First-principles data

- near-interface N vacancy in Si₃N₄/Si(111), 2.4 Å into the amorphous Si3N4 from interface 1, at a site bonded to 3 Si, Fermi level at the VBM of Si, against N2 molecules: r2SCAN meta-GGA (remark: one site in one model; the defect moves or rebonds away from this site; not checked against measurements) defect formation energy E_f for q = -1 3.88 eV
- Ti(CH3)2 adsorbed on Si/Ti-terminated Ti5Si3(0001): rev-vdW-DF2 (remark: this method missed its lab check; the program warned about an electronic state) formation energy relative to Ti(s), CH₄(g) and H₂(g) -0.38 eV
- ZrCl₂ adsorbed on Al-terminated D023-ZrAl₃(110): optB88-vdW//rev-vdW-DF2 (remark: the same calculation in rev-vdW-DF2 missed its lab check) formation energy relative to Zr(s), HCl(g) and H₂(g) -4.11 eV
- Ir(100) with adsorbed CHC(O)CO: optB88-vdW//rev-vdW-DF2 (remark: the same calculation in rev-vdW-DF2 missed its lab check) energy of formation from CH₄(g), H₂O(g) and H₂(g) 3.85 eV
- near-interface oxygen interstitial in a-Al₂O₃/bixbyite-In₂O₃(001), 0.0 Å into the amorphous Al2O3 from interface 2, bonded to 1 Al + 1 In + 1 O at charge +2, bonded to 4 In at charge -2, Fermi level at the VBM of bixbyite In2O3, against O2 molecules: r2SCAN meta-GGA (remark: one site in one model; the defect moves or rebonds away from this site; its depth differs with its charge; not checked against measurements) defect formation energy E_f for q = -1 3.22 eV, defect formation energy E_f for q = -2 4.80 eV
- an O vacancy holding one H in amorphous In-Ga-Sn oxide (In:Ga:Sn = 1:1:1), mean over sites, Fermi level at the conduction band minimum, against ½O2 and ½H2: HISS (remark: a learned potential made the glass; not checked against measurements) E^f (q = +1) 4.00 eV
- Cl interstitial in low-density amorphous InGaZnO₄ (4.75 g/cm³), at a site where it rests at charge -1 as a chloride ion, with Cl bonded to Zn at 2.31 Å, Zn at 2.41 Å, Fermi level at the conduction band minimum, against ½Cl2: HSE06 (relaxed in HSE06) (remark: a learned potential made the glass; not checked against measurements; one site in one model) E^f (q = -1) -2.16 eV
- OH adsorbed on the Mo(110) surface precovered with 2.9 × 10^14 (CH₃)₃CN/cm², 1.75 nm² cell: rev-vdW-DF2 (remark: this method missed its lab check on clean surfaces) E_f (vs. H₂O(g), H₂(g)) -1.32 eV
- SiCl₂CH₃ surface species on NiSi(010) with Ni and Si in the outermost layer (axis lengths b < a < c): rev-vdW-DF2 (remark: this method missed its lab check) formation energy relative to CH₄(g), SiH₄(g), HCl(g) and H₂(g) -2.57 eV
- CH₃O adsorbed on the Rh(111) surface precovered with 3.0 × 10^14 PF₃/cm², 1.01 nm² cell: optB88-vdW//rev-vdW-DF2 (remark: the same calculation in rev-vdW-DF2 missed its lab check on clean surfaces) energy of formation from CH₄(g), H₂O(g) and H₂(g) 0.68 eV, change in adsorbate binding energy from the clean surface (positive = weakened, negative = strengthened) -0.08 eV
- SiBr on the Sc/Si-terminated ScSi(010) surface (c < a < b setting): RPBE//rev-vdW-DF2 (remark: the same calculation in rev-vdW-DF2 missed its lab check; an adsorbate has partly split; some starts fell apart, so it may be short-lived) energy of formation from SiH₄(g), HBr(g) and H₂(g) -1.64 eV
- interstitial O near the SiO₂/Si₀.₇₅Ge₀.₂₅(001) interface, with the Si₀.₇₅Ge₀.₂₅ strained to Si, 1.9 Å into the amorphous SiO2 from interface 1, bonded to 1 Ge + 2 Si at charge +1, bonded to 2 Si at charge -2, Fermi level at the VBM of Si0.75Ge0.25, against O2 molecules: HSE06 hybrid DFT (remark: one site in one model; not converged with the cell's size; not checked against measurements) defect formation energy E_f for q = -2 -0.87 eV
- CH₂C(CH)N adsorbed on Al/Cu-terminated θ-CuAl₂(101): rev-vdW-DF2 (remark: this method missed its lab check) energy of formation from CH₄(g), NH₃(g) and H₂(g) 3.15 eV
- C on Si's site near the interface of SiO2 on 4H-SiC(1-100), 5.6 Å into the 4H-SiC from interface 2, at a site bonded to 4 C, Fermi level at the VBM of 4H-SiC, against graphite and Si: r2SCAN meta-GGA (remark: one site in one model; not checked against measurements) defect formation energy E_f for q = 0 3.91 eV
- H_i at the Si₃N₄/GaN interface for both polarities of GaN, 4.9 Å into the GaN from interface 2, the N face, (000-1), of GaN against Si3N4, bonded to 1 N at charge +1, bonded to 3 Ga at charge -1, Fermi level at the VBM of GaN, against H2 molecules: HSE06 hybrid DFT (remark: one site in one model; not checked against measurements) defect formation energy E_f for q = +1 -1.45 eV, defect formation energy E_f for q = 0 3.01 eV, defect formation energy E_f for q = -1 5.01 eV
- CHNH on the (001) face of Al/Cu-terminated η2-CuAl in the b < c < a setting: r2SCAN+rVV10//rev-vdW-DF2 (remark: the same calculation in rev-vdW-DF2 missed its lab check) energy of formation from CH₄(g), NH₃(g) and H₂(g) 1.15 eV